Calculated properties

Al2O3 (space group Pbcn), Sb substituting for Al, 1 in 16
functional: SCAN+rVV10
remark: doubtful: it includes the strain energy of another functional's geometry
energy of substitution: 8.0 eV

RuTi₃ (space group Cmcm, #63), Ni_{Ru}, 1 in 8
functional: DFT-LDA
remark: doubtful: it includes the strain energy of another functional's geometry
energy of substitution: 0.8 eV

Hf₃Ge₂ (space group P4/mbm, #127), W_{Ge}, 1 in 12
functional: HSE06 hybrid DFT
energy of substitution: 3.5 eV

ordered Sn₀.₂₅Ge₀.₇₅ (space group I4̄2d, #122), In_{Sn}, 1 in 8
functional: DFT (PBEsol)
energy of substitution: 0.4 eV

chalcopyrite CdGeAs₂ (space group I4̄2d, #122), Te_{As}, 1 in 16
functional: PET-OMat-S (machine-learned potential)
energy of substitution: 0.1 eV

Al₂CuPd (space group Fm3̄m, #225), Co_{Pd}, 1 in 8
functional: rMS-RPBEl
remark: doubtful: it includes the strain energy of another functional's geometry
energy of substitution: 0.9 eV

Sc₅Mg (space group P6̄m2, #187), Lu_{Sc} (site 1 of 3), 1 in 20
functional: r2SCAN meta-GGA
energy of substitution: 0.1 eV

InLa₄Te₃ (space group I4/mmm, #139), Pb_{In}, 1 in 4
functional: r2SCAN meta-GGA
energy of substitution: -0.7 eV

TiTaAlC (space group P-6m2), S substituting for C, 1 in 8
functional: DFT-LDA
remark: doubtful: it includes the strain energy of another functional's geometry
energy of substitution: 0.8 eV

NbLiO₂ (space group P6₃/mmc, #194), Sc_{Nb}, 1 in 8
functional: DFT (PBEsol)
remark: doubtful
energy of substitution: -0.4 eV

Cu3Au-type Ir₃Ta, W_{Ta}, 1 in 8
functional: r2SCAN+rVV10
remark: doubtful: it includes the strain energy of another functional's geometry
energy of substitution: 1.7 eV

Bi₅HfLa₃ (space group P6₃/mcm, #193), Zr_{La}, 1 in 12
functional: r2SCAN meta-GGA
energy of substitution: 2.6 eV

FeRbS₂O₈ (space group P3̄, #147), Cl_{O} (4-fold site), 1 in 24
functional: r2SCAN+rVV10
remark: not the ground state
energy of substitution: 2.2 eV

Mo3S4 (space group R-3), In substituting for Mo, 1 in 12
functional: MACE-MPA-0 (machine-learned potential)
energy of substitution: 1.8 eV

GaY₄Mg₃ (space group P4/mmm, #123), Ag_{Mg} (next to 6 Mg and 8 Y), 1 in 12
functional: r2SCAN meta-GGA
energy of substitution: -0.2 eV

hexagonal WSi2 (space group P6222), Y substituting for W, 1 in 9
functional: DFT (PBEsol)
energy of substitution: 1.0 eV

HgCdMg₂Se₄ (space group I4̄2m, #121), Au_{Hg}, 1 in 4
functional: r2SCAN+rVV10
energy of substitution: 1.6 eV

InSc₃S (space group R3̄m, #166), Ge_{In}, 1 in 7
functional: PET-OMAD-S (machine-learned potential)
energy of substitution: -0.4 eV

rhombohedral Bi2Se3 (space group R-3m), Ta substituting for Bi, 1 in 14
functional: DFT-LDA
remark: doubtful: it includes the strain energy of another functional's geometry
energy of substitution: 0.5 eV

Zr₂CuSb₃ (space group P4̄m2, #115), As_{Sb} (8-fold site), 1 in 12
functional: DFT-LDA
energy of substitution: -0.2 eV

Sc₂SbTe (space group P4/mmm, #123), Se_{Te}, 1 in 8
functional: vdW-DF3-opt2
remark: doubtful: it includes the strain energy of another functional's geometry
energy of substitution: -1.0 eV

Ru₂CaSrO₆ (space group Amm2, #38), H_{O} (site 2 of 4), 1 in 18
functional: SevenNet-l3i5 (machine-learned potential)
energy of substitution: 3.0 eV

LaYNi2Ge4 (space group C2), Sb substituting for Ge (site 1 of 4), 1 in 16
functional: HSE06 hybrid DFT
energy of substitution: 0.3 eV

GaTi₇N₂ (space group Fm3̄m, #225), O_{N}, 1 in 8
functional: SevenNet-0 (machine-learned potential)
energy of substitution: -1.2 eV